First-principles data

* aqueous conversion of [Y(C2H4O7P2)(H2O)4]⁻ (capped trigonal prismatic, singlet, ligand bound by 3 phosphoryl O, protonated at alcohol O) to [Y(C2H5O7P2)(OH)(H2O)4]⁻ (dodecahedral, singlet, ligand bound by 3 phosphoryl O, protonated at alcohol O and phosphoryl O), balanced by liquid water; ligand, in any protonation state: 1-hydroxyethane-1,1-diphosphonate: ωB97M-V/SMD//B3LYP-D4 with no outer waters (remark: not checked against measurements) standard-state Gibbs free energy change (25 °C) 22.4 kJ/mol
* reaction Mo2N(s) + MoO2Cl2(g) → MoCl2(s) + MoO2(s) + MoN(s): r²SCAN+rVV10//rev-vdW-DF2 (remark: this method missed its lab check, putting depositions too far uphill) reaction energy without zero-point or thermal corrections -2.93 eV, reaction free energy at 200 °C with each gas at 1 bar -1.68 eV, reaction free energy at 300 °C with each gas at 1 bar -1.43 eV, reaction free energy at 400 °C with each gas at 1 bar -1.18 eV
* nitrogen vacancy near the interface of (0001)-oriented Al₀.₂₅Ga₀.₇₅N with Al₂O₃, interface 1 (Al₂O₃ on Ga-polar Al₀.₂₅Ga₀.₇₅N(0001)), 1.5 Å into the Al₀.₂₅Ga₀.₇₅N: DFT-r2SCAN (remark: one site in one model; one charge is only metastable; the same calculation in HSE06 missed its lab check) -1/-2 CTL relative to the Al₀.₂₅Ga₀.₇₅N VBM 3.61 eV, -2/-3 CTL relative to the Al₀.₂₅Ga₀.₇₅N VBM 3.71 eV
* bulk BAs (F-43m) in which Zn substitutes for 3.12% of the B (N_Zn = 1.1×10²¹ cm⁻³), neutral dopants in a periodic supercell, undoped r2SCAN lattice parameters, without SOC: DFT-r2SCAN (remark: the same calculation in HSE06 missed its lab check) calculated doping-induced band gap change between the host-like band edges -0.170 eV
* the reaction RhCp(CO)2* → Rh(cyclo[CCHCHCHCH])(CO)2* + H* on Rh(100): harmonic transition-state theory on optB88-vdW//rev-vdW-DF2 (remark: the same calculation in rev-vdW-DF2 missed its lab check on barriers) log10 of the reaction probability per incident gas molecule at 300 °C 0.0
* clean Ag(111), ordered monolayer of the phosphonic acid C11H23O3P (R-PO(OH)2 → RPO3H* + ½ H2, R = undec-10-enyl), surface density 3.97 molecules per nm², 2 in each cell: optB88-vdW on rev-vdW-DF2 geometries (remark: this kind of calculation missed its lab check; such changes were mostly too negative; noisy by about 0.05 eV) ΔWF upon coating -0.22 eV
* silanol-terminated SiO₂(101) in the α-cristobalite structure, αOH = 4.9 OH/nm² (single silanols only), reaction O-Sb(NMe2)2* + O → O-Sb(NMe2)(NMeCH2)* + OH (hydrogen abstraction by a radical; following O-H* + Sb(NMe2)3 → O-Sb(NMe2)2* + HNMe2; the grafted Sb is bonded to one O of the surface), lateral cell area of 1.63 nm²: HSE06-D3(BJ)//r²SCAN+rVV10 (remark: not checked against measurements) net reaction energy including product desorption, from separated reactants to separated products -0.56 eV
* rock salt Zn0.67Mg0.33O with Al on 12.5% of the cation sites and compensating vacancies on 6.25% of the cation sites, stress-free, one quasi-random Zn23Mg16Al6O48 cell: DFT-r2SCAN (remark: the same calculation in r2SCAN+rVV10 missed its lab check) ΔE relative to wurtzite 5.5 meV per formula unit
* m-HfO₂, Ti–Zr complex (Ti_Hf–Zr_Hf), charge -1, spin 1/2, about C1 symmetry, nucleus: Zr with 7 O at 2.03 to 2.29 Å, part of the defect, 3.85 Å from the atom with the most spin: DFT-HSE06 (remark: hardly checked against measurements for such a metal; the isotropic part is numerically unsure by about 3 MHz; the isotropic part lacks core polarization) ⁹¹Zr Fermi contact term A_iso -0.15 MHz
* AlFI adsorbed on Al-terminated NiAl(100): rev-vdW-DF2 (remark: some starts fell apart, so it may be short-lived) nearest-neighbour distance from adsorbate Al to surface Al 2.59 Å, smallest bond length between I of the adsorbate and Al of the surface 2.71 Å, Al–F bond length in the adsorbate 1.67 Å, Al–I bond length in the adsorbate 2.83 Å
* missing O atom with 2 F atoms added, near the boundary of amorphous HfO₂ on amorphous SiO₂, z = 2.0 Å into amorphous HfO₂, with z = 0 at interface 1: DFT-HSE06 (remark: one site in one model; the defect moves or rebonds away from this site; a lower structure may be missing; not checked against measurements) binding energy of 2 F relative to free atoms (positive = bound), in charge state +2 before and after 6.05 eV, binding energy of 2 F relative to free atoms (positive = bound), with the Fermi level at the valence band maximum of amorphous HfO₂ 6.05 eV, Eb relative to 2 free F atoms (positive if bound), EF at midgap of a-HfO₂ 9.39 eV
* 4H-SiC in P6₃mc, hexagonal, C–Ti complex (C_Si–Ti_Si), 4H polytype, charge -1, spin 1/2, on the quasi-cubic site of Si and the quasi-cubic site of Si, about C1 symmetry, nucleus: Ti with 4 C at 2.05 to 2.10 Å, part of the defect and with the most spin: DFT-HSE06 Voronoi spin population of the atom 0.784 electrons, s-orbital spin population in the atom's PAW sphere 0.008 electrons, p-orbital spin population in the atom's PAW sphere 0.006 electrons, d-orbital spin population in the atom's PAW sphere 0.718 electrons
* HfZrO4 in Pc, Al on Hf's site next to Y on Zr's site, polar orthorhombic phase, Hf and Zr in alternate (001) planes, charge -1, spin 1/2, about C1 symmetry, nucleus: Hf with 7 O at 2.03 to 2.28 Å, 4.63 Å from the atom with the most spin: PBEsol on HSE06 geometries (remark: this charge is never the stable one; the isotropic part lacks core polarization) isotropic component of the ¹⁷⁷Hf hyperfine tensor 3.17 MHz, ¹⁷⁷Hf anisotropic hyperfine parameter b (A∥ = a + 2b) 1.00 MHz
* clean InP(001)-2×4 with mixed dimers, reaction SbH3(g) → SbH2* + H* (dissociative adsorption; SbH2 goes to the In atom and H to the P atom) at the two atoms of one dimer (bare In and bare P), 2.77 nm² cell: RPBE//r²SCAN+rVV10 (remark: not checked against measurements) reactant adsorption energy (negative if bound) -0.02 eV, E(product) − E(separated reactants) -0.88 eV
* Si/Ti-terminated Ti₅Si₃(0001) with one outermost Si atom replaced by Ni: BEEF-vdW on rescaled rev-vdW-DF2 geometries (remark: the same calculation in rev-vdW-DF2 missed its lab check on pure metals) substitution energy E_sub (Ni from FM bulk Ni, Si to bulk Si) 1.38 eV, E_seg (vs. equivalent site 5.1 Å deep, negative when this site is preferred) -0.24 eV
* bromine-passivated Si(100)-2×1 surface with one bromine atom on each dimer atom, etch step (*Si)2SiBr2 + F2(g) → (*Si)SiBr2F + *SiF (F2 breaking the Si-Si back bond; once the site has reacted with 1 Br2), 1.18 nm² slab model: HSE06-D3(BJ)//r²SCAN+rVV10 (remark: not checked against measurements; includes the strain of a crowded layer; one ligand starts as a bridge to another atom; other bonds change too) energy change on forming the product from the separated reactants -7.89 eV
* Au in Fm-3m, cubic, isolated 5 nm thick (111) slab, conduction along [1-21] at 300 K, 21 atomic planes thick: PBEsol on rescaled r²SCAN geometries (remark: not checked against measurements) ballistic Landauer conductance per width 53.9 G₀/nm, specific ballistic conductance Gb/A 0.844 ×10¹⁵ S/m², per-area ballistic conductance ratio (G/A)/(G/A)_bulk 0.956, σ/σ_bulk (same constant τ) 0.942
* N_O-H complex near the a-HfO₂/a-In₂O₃ interface, z = 5.5 Å into amorphous In₂O₃, with z = 0 at interface 1: HISS (remark: one site in one model; one charge is only metastable; the glass itself may hold the carrier; the passivant doesn't stay bonded at the defect; includes a wider rearrangement of the stack; an unsure charge correction; the same calculation in HSE06 missed its lab check) (+4/+2) charge transition level above the a-In₂O₃ VBM 3.32 eV
* Cu_Ga point defect close to the interface of amorphous Al₂O₃ on amorphous InGa₃Zn₂O₈, 0.4 Å deep in the a-InGa₃Zn₂O₈ layer measured from interface 1, bonded to 4 O: TASK (remark: one site in one model; a metastable level in HSE06; the glass itself may hold the carrier; includes a wider rearrangement of the stack; involves a charge at which the stack's own anions bond to each other; not converged with the cell's size; an unsure charge correction; a broken-symmetry spin state; its depth differs with its charge) (+4/+3) charge transition level above the a-InGa₃Zn₂O₈ VBM 0.78 eV
* bare wurtzite ZnO(10-10), surface O atom (bonded to 3 Zn, and to Al of the adsorbate; 0.8 Å below the adsorbate-free surface's top heavy atom) beside the adsorbed product of the step AlMe2* → AlMe* + Me* (earlier: AlMe3 monomer dissociates at its bond to Me), coverage 0.75 per nm²: r²SCAN ΔSCF on r²SCAN+rVV10 geometries (remark: its lab check passed, but had no case like this; the product may have lower forms) O 1s core ionization energy (relative to the vacuum level of the surface with no adsorbate, calibrated using one experimental peak) 536.09 eV, XPS chemical shift of O 1s from the substrate component 0.62 eV, initial-state contribution to the O 1s core-level shift relative to the substrate peak 0.35 eV, final-state term of ΔEB(O 1s) relative to the substrate peak 0.27 eV
* reaction NH* + O* → OH* + N* on tetragonal MoSi2(110): non-spin-polarized r²SCAN+rVV10//rev-vdW-DF2 in VASP (remark: the same calculation in rev-vdW-DF2 missed its lab check; these minima needn't be the lowest) ETS − E_min, with min the local minimum just before the transition state 0.962 eV, reverse Ea from the product-side minimum next to the TS 0.783 eV
* the reaction Si2H6* → SiH3SiH2* + H* on Si-terminated NiSi2(111) precovered with 15.6 Si per nm², 1.15 nm² cell: r²SCAN+rVV10//rev-vdW-DF2 (remark: the same calculation in rev-vdW-DF2 missed its lab check on clean surfaces' barriers) ETS − EIS, with the adsorbed reactant as initial state 0.74 eV, ETS relative to the gas-phase reactant 0.43 eV
* zinc-blende ZnSe, Li–vacancy complex (Li_Zn–V_Se), defect charge -1, point group C3v: RPBE at r²SCAN's lattice (remark: the structure may be metastable in r2SCAN) mean Li–Se distance over 3 neighbors of the defect Li atom in a 64-site cell with one k-point 2.470 Å
* AuSn (10-10) surface in P6₃/mmc, hexagonal, NiAs-type structure, 18.9 Å slab, cut between atomic planes 1.26 Å apart, with Sn outermost on both sides, reconstructed in a cell of 4.36 × 11.21 Å, for the Au atom 1.41 Å below the outermost atom: DFT-r2SCAN Bader effective charge Q -0.64 e, d_min(Au-Sn) 2.772 Å
* amorphous Ga-Zn oxide (Ga:Zn = 1:1), O atom (bonded to 1 Ga and 2 Zn; 2.34 Å from the defect) at interstitial H (charge -1; as a hydroxyl; nearest metals Zn at 2.4 Å, Ga at 2.4 Å, Zn at 2.4 Å, Zn at 2.6 Å and Ga at 3.2 Å): LAK on r²SCAN geometries (remark: such values missed their lab check; a learned potential made the glass; metals trap two of the electrons; includes a lasting rearrangement of the glass; the sign means little, as η is near 1) ¹⁷O C_Q -3.46 MHz
* Mo₃Si in Pm-3n, cubic, Ru substituting for Mo (Ru_Mo): DFT-r2SCAN Bader charge on Ru -0.61 e, Ru site moment, m(Ru) 0 μB, Ω_rel -1.5 Å3, d_min(Ru-Mo) 2.45 Å, d_min(Ru-Si) 2.72 Å
* Ru in P63/mmc, in shear on (0001) along [2-1-10], other stresses relaxed: DFT-PBEsol (remark: the same calculation in r2SCAN missed its lab check; in r2SCAN an instability sets in before the peak) τ_ideal (true shear stress, first peak) 20.5 GPa
* P_W in free-standing monolayer 2H-WS₂: rev-vdW-DF2 (remark: such values missed their lab check) charge-state transition level (+/0) referenced to the VBM -0.06 eV, charge-state transition level (+/0) under the CBM 1.92 eV, ε(+1/0) − E_vac -5.99 eV, charge-state transition level (0/-) referenced to the VBM 0.94 eV, charge-state transition level (0/-) under the CBM 0.93 eV, ε(0/-1) − E_vac -4.99 eV
* Ti substituting for Al at the coincidence interface of Al-terminated θ-CuAl2(001) with two sheets of graphene, 1 solute atom/1.08 nm², supercell matching 3:20 surface cells, rotation θ = 15°, ε(graphene) = 3.5%, -0.4%: r²SCAN+rVV10 (remark: not checked against measurements; an idealized interface, with no sites tried inside the graphene) energy change on moving the solute from a substitutional site in bulk CuAl₂ to the most stable segregation site 0.10 eV
* B-Nb₂O₅ in C2/c, monoclinic, Co in an interstitial position (Coᵢ): DFT-HSE06 (remark: a lower state may be missing; the carriers may be the host's own; a charge may not be stable; a further charge may be stable; this method missed its lab check) most positive stable charge state 7 e
* wurtzite GaN, Cd–Cd complex (Cd_Ga–Cd_Ga), charge +1, spin 3/2, about C1 symmetry, nucleus: Ga with 4 N at 1.94 Å, 3.86 Å from the atom with the most spin: DFT-HSE06 CQ(⁶⁹Ga) 11.3 MHz, electric field gradient asymmetry parameter 0.36, Voronoi spin population of the atom -0.007 electrons, s-orbital spin population in the atom's PAW sphere -0.005 electrons, p-orbital spin population in the atom's PAW sphere -0.008 electrons, d-orbital spin population in the atom's PAW sphere 0.009 electrons
* clean Y₂O₃(111) surface of the bixbyite phase, reaction YCl3(N2H4)2* + 3 H* (on O) → Y vacancy holding 3 H + YCl3(N2H4)2(g) at a top Y atom (originally bonded to 5 O), A = 1.94 nm² per surface cell: HSE06-D3(BJ)//r²SCAN+rVV10 (remark: not checked against measurements; a state may be metastable) desorption energy (E_des) of the etch product 6.46 eV